First-principles data

Task: estimate the DFT-LDA result for an iodine atom occupying a tellurium lattice site in kotulskite (PdTe) (on 1 of 16 sublattice sites) (remark: doubtful: it includes the strain energy of another functional's geometry).
Answer: ΔE_sub 0.26 eV

Q: What does r²SCAN give for a lead atom occupying a cadmium lattice site in zincblende CdSe (F-43m, No. 216) (on 1 of 16 sublattice sites)?
A: The unit-cell parameter a is 6.176 Å, the average of the 4 shortest interatomic distances from the doping site is 2.916 Å and the ΔV/V (per-atom volumes) is 2.107 %.

Task: estimate the GGA-PBEsol result for the (001) surface plane of BaCu2HfSe4 (barium copper hafnium selenide) (I222, No. 23) (12.7 Å thick film).
Answer: ionisation energy 5.20 eV

Q: What does GGA-PBEsol give for the (11-20) surface plane of YCuSi (yttrium copper silicide) (P-6m2, No. 187) (16.3 Å thick film)?
A: The work function φ is 3.90 eV.

Task: estimate the MS0 result for neutral antisite tellurium on the sulfur sublattice in Ge2SSnTe2 (P3m1, No. 156) (24-atom supercell, referenced to the pure elements) (remark: doubtful: it includes the strain energy of another functional's geometry).
Answer: ΔEf 0.15 eV

Task: estimate the r²SCAN result for a neutral B-on-Mn antisite in SrB2MnO6 (R-3) (40-atom cell, from the pure elements).
Answer: ΔEf 3.10 eV

Task: estimate the r²SCAN result for a tin atom occupying a gallium lattice site (site 3 of 3) in Y4ZnGa3 intermetallic (Pmm2, No. 25) (on 1 of 12 sublattice sites).
Answer: ΔE_sub -0.23 eV

Task: estimate the rVV10 result for Sn2InSbSe5 (Cmc21).
Answer: CBM effective mass 0.26 m0

Task: estimate the HSE result for a neutral vacancy on the titanium sublattice in TiTaO4 (titanium tantalum oxide) (P21/c, No. 14) (supercell of 36 atoms).
Answer: total spin magnetic moment of the cell 2 μ_B

Q: What does HSE give for Se substituting for Zn in ZnMoO4 (P2/c) (1 in 4)?
A: The unit-cell parameter a is 4.690 Å, the cell length b is 6.040 Å, the c-axis length is 4.960 Å, the average of the 6 shortest interatomic distances from the doping site is 2.212 Å and the ΔV/V (per-atom volumes) is 6.170 %.

Task: estimate the WC result for a neutral In vacancy (site 7 of 7) in In7AsSb6 (R3m) (42-atom cell).
Answer: mean density of states in a window of roughly ±0.4 eV centred on EF 0.243 states/eV per atom

Task: estimate the revTPSS result for ordered Mg0.75Zn0.25Ge0.5Si0.5O3 (P1, No. 1).
Answer: reciprocal of the direction-averaged inverse hole effective mass 2.396 m0